- C54 TiSi2(001) / C11b WSi2(110) junction, listed from the bottom up, strained by up to 2.7%, close-packed rows parallel, with a the shortest axis and c the longest: r2SCAN (remark: an idealized interface) net Bader charge per unit area on the bottom TiSi2 layer 1.8 e/nm², net Bader charge per area σ_Bader of the upper WSi2 -1.8 e/nm²
- C54 TiSi2(001) / one sheet of graphene / bcc Mo(110) junction, listed from the bottom up, matched at 7:28:21 surface cells, strained by up to 2.9%, each crystal's close-packed rows turned from the last one's by 7° then 4°, with a the shortest axis and c the longest, taking the sheet's zigzag rows: r2SCAN+rVV10 (remark: an idealized interface) net Bader charge per unit area on the bottom TiSi2 layer 1.1 e/nm², net Bader charge per area of the graphene -4.6 e/nm², Bader charge transfer per unit area, top Mo (positive when this Mo donates electrons) 3.5 e/nm²